At the r2SCAN+rVV10 level, RbAuTe in P63/mmc shows a formation energy per atom of -0.7 eV atom⁻¹. At the r2SCAN+rVV10 level, Pt3AlO8 in R-3m shows a DOS at the Fermi level of 0.32 per eV per atom. At the DFT (r2SCAN) level, Cs2TlInF6 in Fm-3m shows a conduction-band effective mass of 0.85 mₑ. According to DFT (r2SCAN), Y3GeN2 in P6_3/mmc has an unscreened plasma frequency of 3.41 eV, a Fermi-surface rms average of v_F of 6.70 ×10⁵ m/s, a resistivity–mean free path product (ρλ) of 29.7 ×10⁻¹⁶ Ω m², a minimum plasma frequency of 1.31 eV, a max. plasma freq. of 4.07 eV and a ρ × λ (best axis) of 21.1 ×10⁻¹⁶ Ω m². At the DFT (r2SCAN) level, Hf2TaSi2 in P4/mbm shows an absorption cross section per unit volume of a small sphere in water from 400 to 700 nm of 14 μm²/μm³ and an absorption cross section per unit volume of a small sphere in water from 700 to 1350 nm of 5.2 μm²/μm³. At the r2SCAN+rVV10 level, Y2GeBr2 in P-3m1 shows an Y 4d electron count per atom (filled states) of 1.8, a Ge 4s electron count per atom (filled states) of 1.4, a centroid of the occupied Ge 4s PDOS (E_VBM = 0) of -7.73 eV, a Ge 4p electron count per atom (filled states) of 3.3, a centroid of the occupied Ge 4p PDOS (E_VBM = 0) of -1.28 eV and a Br 4p electron count per atom (filled states) of 5.4. According to DFT (r2SCAN), CaMoON2 in P1 has a conduction-band effective mass of 1.10 mₑ. At the DFT (r2SCAN) level, Na2Li2PtO4 in C2/m shows a SOC-corrected cohesive energy of 3.92 eV atom⁻¹. At the DFT (r2SCAN) level, Hf4CoCu in P4/mmm shows an ε″ (interband, 3 eV) of 17 and an ε″ (interband, 5 eV) of 8.5. At the DFT (r2SCAN) level, BaSrBiInO6 in F-43m shows an In 5s electron count per atom (filled states) of 0.5, a centroid of the occupied In 5s PDOS (E_VBM = 0) of -5.63 eV, an In 5p electron count per atom (filled states) of 0.7, a centroid of the occupied In 5p PDOS (E_VBM = 0) of -3.12 eV, an O 2p electron count per atom (filled states) of 5.1 and a centroid of the occupied O 2p PDOS (E_VBM = 0) of -1.55 eV. At the DFT (r2SCAN) level, Rb3YSb2O6 in P-3m1 shows an Y-site V_zz of -0.82 ×10²¹ V/m², a (V_xx − V_yy)/V_zz at the Y site of 0.00, a Sb-site V_zz of -30.3 ×10²¹ V/m², a (V_xx − V_yy)/V_zz at the Sb site of 0.00, a magnitude of e²qQ/h at the Sb site of 398 MHz and a highest zero-field quadrupole resonance frequency of the Sb nuclei of 119 MHz. According to DFT (r2SCAN), ThCuAsO in P4/nmm has an absorption cross section per unit volume of a small sphere in water from 400 to 700 nm of 8.2 μm²/μm³ and an absorption cross section per unit volume of a small sphere in water from 700 to 1350 nm of 1.2 μm²/μm³.